Computed values

DFT-PBE gives a (001) slab of nickel monosilicide (approximately 8 Å thick, with Ge on the outermost Si sites) a nearest-neighbor distance averaged over all atoms of 2.297 angstrom, a distance between the outermost atomic planes of 7.721 angstrom and a shortest interatomic distance between a substituted site and the remainder of the film of 2.396 angstrom. DFT-PBE gives a (10-10) film of LiAuSn (about 8 Å thick, with Sb for the outermost Sn) a nearest-neighbor distance averaged over all atoms of 2.767 angstrom, a distance between the outermost atomic planes of 6.790 angstrom and a shortest interatomic distance between a substituted site and the remainder of the film of 2.734 angstrom. DFT-PBEsol gives the (110) face of body-centered cubic strontium (film thickness 16.5 Å) a nearest-neighbor distance averaged over all atoms of 3.984 angstrom, a distance between the top and bottom atomic planes of the slab of 12.99 angstrom and a shortest interatomic contact of 3.971 angstrom. DFT-PBEsol predicts that the (110) face of L21 VMn$_2$Si (film thickness 7.9 Å) (remark: doubtful) has a nearest-neighbor distance averaged over all atoms of 2.395 angstrom, a distance between the top and bottom atomic planes of the slab of 6.154 angstrom and a shortest interatomic contact of 2.381 angstrom.